Simulation summary

When Fe solute in trigonal Ni₂Al₃ in P-3m1 (Δμi ≤ 0 and vacancy E_f ≥ 0 as the only bounds on the rich limits, no limits from other compounds) is calculated with PBEsol on r²SCAN geometries (remark: the same calculation in r2SCAN missed its lab check), the activation energy for Al-vacancy-mediated diffusion at equilibrium under Ni-rich conditions, referenced to the most stable site is 2.98 eV and the Q (V_Al mechanism, equilibrium, Al-rich, from the most stable site) is 6.35 eV.
We ran PBEsol on r²SCAN geometries on dissolved Sn in PtAl2 in Fm-3m (rich limits set by the pure elements or spontaneous vacancies, ignoring other compounds) (remark: the same calculation in r2SCAN missed its lab check) and found that its activation energy for Al-vacancy-mediated diffusion at equilibrium under Pt-rich conditions, referenced to the most stable site is 1.99 eV and its Q (V_Al mechanism, equilibrium, Al-rich, from the most stable site) is 3.90 eV.
We ran RPBE on r²SCAN geometries on Be solute in tetragonal NbAl₃ in I4/mmm (Δμi ≤ 0 and vacancy E_f ≥ 0 as the only bounds on the rich limits, no limits from other compounds) (remark: the same calculation in r2SCAN missed its lab check) and found that its activation energy for Al-vacancy-mediated diffusion at equilibrium under Nb-rich conditions, referenced to the most stable site is 2.74 eV and its Q (V_Al mechanism, equilibrium, Al-rich, from the most stable site) is 3.30 eV.
When Cr solute in cubic NiAl in Pm-3m (Δμi ≤ 0 and vacancy E_f ≥ 0 as the only bounds on the rich limits, no limits from other compounds) is calculated with r²SCAN (remark: this method missed its lab check), the activation energy for Al-vacancy-mediated diffusion at equilibrium under Ni-rich conditions, referenced to the most stable site is 3.21 eV and the Q (V_Al mechanism, equilibrium, Al-rich, from the most stable site) is 5.08 eV.
We ran r²SCAN on Cd solute in cubic Al₃Sc in Pm-3m (Δμi ≤ 0 and vacancy E_f ≥ 0 as the only bounds on the rich limits, no limits from other compounds) (remark: this method missed its lab check) and found that its Q (V_Al mechanism, equilibrium, Al-rich, from the most stable site) is 2.56 eV and its activation energy for Al-vacancy-mediated diffusion at equilibrium under Sc-rich conditions, referenced to the most stable site is 1.91 eV.
When Bi solute in cubic RhAl in Pm-3m (Δμi ≤ 0 and vacancy E_f ≥ 0 as the only bounds on the rich limits, no limits from other compounds) is calculated with r²SCAN (remark: this method missed its lab check; this route is in doubt), the activation energy for Al-vacancy-mediated diffusion at equilibrium under Rh-rich conditions, referenced to the most stable site is 1.43 eV and the Q (V_Al mechanism, equilibrium, Al-rich, from the most stable site) is 3.25 eV.